First-principles data

When a vacancy of Mo beside an adatom of H in free-standing monolayer 2H-MoS2 is calculated with HSE (remark: such sites, shapes and spins missed their lab check), the perpendicular height of the H atom above the sheet's outermost atomic plane for q = 0 is 1.11 Å, the Bader partial charge on the H atom, cell charge 0 is 0.01 e, the overall spin moment when the charge is -1 is 0.0 μ_B, the shortest H–S interatomic distance at charge -1 is 1.35 Å, the perpendicular height of the H atom above the sheet's outermost atomic plane for q = -1 is 1.08 Å and the Bader partial charge on the H atom, cell charge -1 is 0.00 e. When an adatom of H on free-standing monolayer WS2 (2H) under 2% biaxial tension is calculated with HSE (remark: such sites, shapes and spins missed their lab check), the perpendicular height of the H atom above the sheet's outermost atomic plane for q = 0 is 1.10 Å, the Bader partial charge on the H atom, cell charge 0 is 0.02 e, the overall spin moment when the charge is -1 is 0.0 μ_B, the shortest H–S interatomic distance at charge -1 is 1.41 Å, the perpendicular height of the H atom above the sheet's outermost atomic plane for q = -1 is 1.11 Å and the Bader partial charge on the H atom, cell charge -1 is -0.06 e. We ran HSE on an adatom of H on free-standing monolayer WSe2 (2H) under 2% biaxial tension (remark: the same atoms are lower as another defect; such sites, shapes and spins missed their lab check) and found that its perpendicular height of the H atom above the sheet's outermost atomic plane for q = 0 is 1.15 Å, its Bader partial charge on the H atom, cell charge 0 is -0.08 e, its overall spin moment when the charge is -1 is 0.0 μ_B, its shortest H–Se interatomic distance at charge -1 is 1.60 Å, its perpendicular height of the H atom above the sheet's outermost atomic plane for q = -1 is 1.18 Å and its Bader partial charge on the H atom, cell charge -1 is -0.19 e.